Simulation summary

## cubic lanthanum oxide, W dopant on a La site, on the 24d site with 6 O neighbours at a mean 2.45 Å
DD-RSH-CAM results
remark: spin-orbit coupling matters here, and is left out; less sure for a partly filled d or f shell; r2SCAN misplaces the host's 4f levels; the host's gap may be too wide
trap level E<sub>t</sub> − E<sub>v</sub> (3+/2+): 4.03 eV
trap depth E<sub>c</sub> − E<sub>t</sub> (3+/2+): 2.19 eV
trap level E<sub>t</sub> − E<sub>v</sub> (2+/1+): 4.37 eV
trap depth E<sub>c</sub> − E<sub>t</sub> (2+/1+): 1.84 eV
trap level E<sub>t</sub> − E<sub>v</sub> (1+/0): 4.91 eV
trap depth E<sub>c</sub> − E<sub>t</sub> (1+/0): 1.31 eV

## surface reaction NH<sub>3</sub>(ads) → NH<sub>2</sub>(ads) + H(ads) on Al/Co-terminated CoAl(110) initially covered with Al(CH<sub>3</sub>) at 6.6 per nm², 0.91 nm² cell
optB88-vdW//rev-vdW-DF2 results
remark: the same calculation in rev-vdW-DF2 missed its lab check on clean surfaces' barriers; the layer rearranges into a higher form than its reference, and a lower one may exist
reaction barrier measured from the adsorbed reactant: 1.25 eV
reverse reaction barrier with respect to separately adsorbed products: 1.16 eV
apparent activation energy relative to the gas-phase reactant: 0.85 eV
transition-state destabilization relative to the clean surface, both energies referenced to the gas (positive = less stable): 0.82 eV

## ruthenium (0001) bearing a complete H adlayer in the fcc positions, intact adsorbed C2H2, coverage 0.99 per nm²
r2SCAN on r2SCAN+rVV10 geometries results
remark: at best metastable, as a reacted form is lower; a bond of the surface opens
work function after adsorption: 4.53 eV

## IGZO (InGaZnO<sub>4</sub>) (space group P2/m, no. 10), Li dopant on a Zn site paired with a Li dopant on a Zn site, Ga and Zn ordered in rows, charge -1, spin 1/2, about Cs symmetry, nucleus: In with 6 O at 2.14 to 2.26 Å, 3.06 Å from the atom with the most spin
PBEsol on HSE06 geometries results
remark: the isotropic part lacks core polarization
¹¹⁵In isotropic hyperfine constant: -9.97 MHz
b(¹¹⁵In) (A∥ = a + 2b): -0.15 MHz

## an O vacancy near the interface of monoclinic ZrO2(001) on amorphous SiO2, 0.6 Å into the amorphous SiO2 from interface 2, at a site bonded to 1 Si + 1 Zr
HISS results
remark: one site in one model; one charge is only metastable; the same calculation in HSE06 missed its lab check
(-1/-2) charge transition level above the VBM of monoclinic ZrO<sub>2</sub>: 6.37 eV

## a-Ga-Zn-O (cation ratio Ga:Zn = 2:1), Ga atom (bonded to 4 O; 3.48 Å from the defect) at an O vacancy (charge 0; the missing O was bonded to 2 Ga and 1 Zn; nearest metals Ga at 1.2 Å, Ga at 1.5 Å, Zn at 2.7 Å, Ga at 3.5 Å and Zn at 3.6 Å)
HSE06 on r2SCAN geometries results
remark: such values missed their lab check; a learned potential made the glass; includes a lasting rearrangement of the glass
C_Q(⁷¹Ga): 11.7 MHz

## a shorted capacitor of polar (Pca21) HfO2 (111) between Co(0001) electrodes, 6 cation planes thick, hcp Co strained to fit the film, abrupt single-domain model, polarization counted from cubic fluorite, planes counted from the interface that the polarization points away from
r2SCAN+rVV10 results
remark: not checked against measurements; an electrode reconstructed
layer-resolved density of states at E<sub>F</sub> for cation layer 1: 0.039 per eV per cation
layer-resolved density of states at E<sub>F</sub> for cation layer 2: 0.0021 per eV per cation
layer-resolved density of states at E<sub>F</sub> for cation layer 3: 0.00013 per eV per cation
layer-resolved density of states at E<sub>F</sub> for cation layer 4: 0.00025 per eV per cation
layer-resolved density of states at E<sub>F</sub> for cation layer 5: 0.0043 per eV per cation
layer-resolved density of states at E<sub>F</sub> for cation layer 6: 0.086 per eV per cation

## Nb<sub>4</sub>N<sub>3</sub> (space group I4/mmm, no. 139), Si interstitial
r2SCAN results
remark: not checked against measurements
heat of solution of Si from bulk silicon: 3.23 eV

## alpha-alumina (space group R-3c, no. 167), Y dopant on an Al site paired with interstitial O, charge +2, spin 1, about C1 symmetry, nucleus: Y with 8 O at 2.07 to 2.96 Å, part of the defect, 4.21 Å from the atom with the most spin
HSE06 results
N↑ − N↓ in the atom's Voronoi cell: 0.004 electrons
spin-up minus spin-down s occupation in the atom's PAW sphere: 0.001 electrons
l = 1 component of the spin population in the atom's PAW sphere: 0.007 electrons
d-projected spin magnetization within the atom's PAW sphere: 0.004 electrons
f-orbital spin population in the atom's PAW sphere: 0.002 electrons

## PtAl2 (space group Fm-3m), free-standing 1.05 nm diameter [110] nanowire, 21 atoms per repeat, as Al14Pt7
PBEsol on rescaled r2SCAN geometries results
remark: partly reconstructed from the ideal cut
DOS at E<sub>F</sub>: 0.465 states/(eV atom)

## an extra Bi atom in amorphous La2O3, charge 0, mean over cells' lowest sites
r2SCAN results
remark: not checked against measurements; a learned potential made the glass; the glass settled further in some cells
incorporation energy with respect to bulk Bi: 0.68 eV
solution energy relative to a free Bi atom: -1.60 eV

## hydroxylated monoclinic HfO<sub>2</sub>(-111), with 2.3 terminal OH and 2.3 bridging OH per nm², reaction O-H* + AlBr3 → O-AlBr2* + HBr (first ligand exchange), 1.31 nm² cell
r2SCAN+rVV10 results
remark: other bonds change too
zero-point energy correction to the reaction energy (separated reactants to separated products): -0.09 eV

## an O vacancy near the interface of amorphous HfO2 on amorphous SiO2, 2.0 Å into the amorphous HfO2 from interface 1
HISS results
remark: one site in one model; shallow levels aren't counted; the defect moves or rebonds away from this site; a lower structure may be missing
stable charge state at the a-HfO<sub>2</sub> VBM: 2 e
stable defect charge for the Fermi level at the bottom of the conduction band of amorphous HfO<sub>2</sub>: -2 e

## 2×1-reconstructed Si(100) slab with both atoms of every dimer singly H-terminated, surface Si atom (bonded to 3 Si, and to Mn of the adsorbate; 0.1 Å above the adsorbate-free surface's top heavy atom) beside the adsorbed product of the step Si-H* + MnCp2 → Si-Mn(C5H5)* + CpH, coverage 0.85 per nm²
r2SCAN ΔSCF on r2SCAN+rVV10 geometries results
remark: its lab check passed, but had no case like this; the product may have lower forms
binding energy E<sub>b</sub> of the silicon 2p3/2 level with respect to the vacuum level of the surface without adsorbates (calibrated to one measured line): 103.57 eV
binding energy offset of the silicon 2p3/2 photoemission peak from the substrate's own peak: -0.28 eV
initial-state component of the Si 2p3/2 binding energy shift with respect to the substrate line: -0.35 eV
final-state (screening) contribution to the Si 2p3/2 binding energy shift from the substrate line: 0.07 eV

## cubic calcium fluoride, vacancy on the Ca sublattice, net spin 1 μB at charge +1 and 0 μB at charge 0
r2SCAN results
remark: this method missed its lab check
trap level E<sub>t</sub> − E<sub>v</sub> (1+/0): 0.15 eV
trap depth E<sub>c</sub> − E<sub>t</sub> (1+/0): 7.89 eV

## aqueous H<sub>2</sub>O<sub>2</sub> oxidation of the Si-H bond of SiH<sub>2</sub>(NH<sub>2</sub>)-H, a model cluster for H-rich nitride or polysilazane, 3 further explicit waters, etchant at 1 mol/L, multistep oxidation
PBE0-D3(BJ)/SMD//B3LYP-D4 results
remark: this method missed its lab check; no saddle was found, so a constrained structure stands in for it
ΔG‡(TS1) vs. separated reactants (Si–O formation, 25 °C): 63.5 kJ/mol

## the reactant complex of the gas-phase ligand exchange PtF6 + TiCl4 → PtClF5 + TiCl3F, triplet
ωB97X-D3(BJ) results
distance between the Pt and F atoms whose bond is broken in the reaction: 2.03 Å
MBO(Pt–F) for the bond broken during the reaction: 0.37
distance between the Ti and Cl atoms whose bond is broken in the reaction: 2.42 Å
MBO(Ti–Cl) for the bond broken during the reaction: 0.65
Pt–Cl distance (bond formed in the reaction): 3.90 Å
bond order (Mayer) of the Pt–Cl bond formed on going from reactants to products: 0.00

## Cl grain boundary diffusion along the Σ9 (114)[1-10] symmetric tilt boundary in fcc Cu
PBEsol results
remark: the same calculation in r2SCAN missed its lab check; may depend on the cell's width
activation energy difference relative to bulk diffusion, along the easiest direction: -0.43 eV
activation enthalpy of s·δ·D<sub>gb</sub> relative to volume diffusion, lowest-energy direction: -0.91 eV

## amorphous SiO<sub>2</sub> carrying 2.1 O-bound trimethylsilyl groups and 2.1 OH on each square nanometer, etch step (*O)3Si(OSi(CH3)3) + HF(g) + NH3(g) → (*O)2SiF(OSi(CH3)3) + *OH + NH3(g) (HF breaking the Si-O back bond, with NH3 as the proton's relay), at the Si that starts bonded to O at 1.59, O at 1.61, O at 1.65 and O at 1.65 Å, whose 1.61 Å bond breaks, 1.45 nm² cell
RPBE//r2SCAN+rVV10 results
remark: not checked against measurements; one patch of a glass that a learned potential made; one site of one small amorphous model
co-adsorption energy of the two reactant molecules (negative if bound): -0.43 eV
ΔE (separated reactants → separated products): 0.36 eV
net energy change from separated reactants to separated products at the best site located: -1.63 eV
energy of the adsorbed products relative to the separated reactants: 0.10 eV

## Ia-3 In<sub>2</sub>O<sub>3</sub> containing 1.9×10²¹ B atoms/cm³ in place of 6.25% of the In atoms, periodic array of neutral dopants, site beside 6 O, at the undoped r2SCAN lattice, site symmetry 1, no spin-orbit coupling
r2SCAN results
remark: not checked against measurements; another form is close in energy, and other methods may prefer it
conduction electron group velocity as a fraction of the undoped band's at the filling level for one electron per dopant atom, corrected for folding by the dopant superlattice: 0.97
spectral weight of the unfolded conduction band at the level corresponding to one electron per dopant: 87 %
B contribution to the conduction band at the energy reached by filling it with one electron per dopant: 0.5 %
projection of the pristine host conduction band onto the atom the dopant replaces, at the Fermi energy assuming one electron per dopant: 3.4 %

## NiSi (space group Pnma), (100) surface, MnP-type structure, axes b < a < c, 15.3 Å slab, with a stepped cut in a cell of 6.49 × 6.49 Å at 118°, on one of the slab's two faces, for the Ni atom 0.43 Å below the outermost atom
r2SCAN results
remark: may depend on the slab's thickness
Bader charge: -0.31 e
shortest Ni-Si interatomic distance: 2.246 Å

## Ge interstitial in a-Mo<sub>2</sub>C, relaxed from the largest voids, mean over sites
r2SCAN results
remark: a learned potential made the glass
net Bader charge on Ge in the relaxed resting position: -0.45 e
Bader volume of Ge at its equilibrium site: 14.9 Å3
magnetic moment of Ge at rest (not at a saddle point): 0 μ_B
nearest-neighbour distance from Ge at its equilibrium position: 2.36 Å

## an O vacancy holding one H in amorphous Sn-Zn oxide (Sn:Zn = 2:1)
r2SCAN results
remark: a learned potential made the glass; not checked against measurements; in r2SCAN it would probably ionise first at some sites
σ<sub>sites</sub> of the minimum single-hop barrier for H moving from a metal to a hydroxyl, q = +1: 0.57 eV

## surface reaction HfI<sub>3</sub>_ads → HfI<sub>2</sub>_ads + I_ads on HfN(100), Hf/N termination
harmonic transition-state theory on RPBE//rev-vdW-DF2 results
log10 of the forward rate coefficient in s⁻¹ at 200 °C: 10.0
log10 of the forward rate coefficient in s⁻¹ at 300 °C: 10.4
log10 of the forward rate coefficient in s⁻¹ at 400 °C: 10.7
log10 of the site-normalized backward rate constant in s⁻¹ at unit coverages, 300 °C: 7.8